Simulation summary

| Formula | Space group | Case | Functional | Result |
|---|---|---|---|---|
| trigonal GaAlBAs3 | P3m1 | (0001)-plane biaxial strain: +3% | LC-ωPBE | calculated minimum direct band gap 5.397 eV |
| cubic AgCdIrH6 | F-43m | - | HSE06 hybrid DFT | calculated minimum direct band gap 4.277 eV; hole effective mass (harmonic mean over directions) 0.828 m0 |
| Ca2PbBr6 | C2/m | +1.2% biaxial strain in the (001) plane | HSE06+D3(BJ) | calculated minimum direct band gap 4.274 eV; energy difference ΔE with respect to the unstrained lattice 0.976 meV/atom; mean in-plane stress (negative in compression) 0.399 GPa |
| monoclinic AlGa3TiO8 | Cm | 10 GPa | DD-PBE0+SOC | calculated minimum direct band gap 5.303 eV |
| tetragonal ScAlN2 | P4/mmm | (001) biaxial strain, ε∥ = +3.6%, ε⊥ = 0 | r2SCAN meta-GGA | calculated minimum direct band gap 1.248 eV |
| rhombohedral Zr3SeS5 | R3 | - | HSE06+D3(BJ) | calculated minimum direct band gap 1.946 eV |
| Sc3AlN4 | C2/m | - | TM | calculated minimum direct band gap 1.391 eV |
| LuH2Cl | R-3m | - | rVV10 | calculated minimum direct band gap 1.988 eV |
| GaIn2BP4 | Pm | - | evGW0@r2SCAN | calculated minimum direct band gap 1.241 eV |
| orthorhombic Au2SiS3 | Cmc21 | - | HSE06+D3 | calculated minimum direct band gap 2.630 eV |
| marcasite-type ruthenium diarsenide | Pnnm | +3% strain along the [001] axis, no transverse cell relaxation | MS2 | calculated minimum direct band gap 0.918 eV |
| Be3MgS3Se | P3m1 | - | HSE06 hybrid DFT | calculated minimum direct band gap 4.474 eV |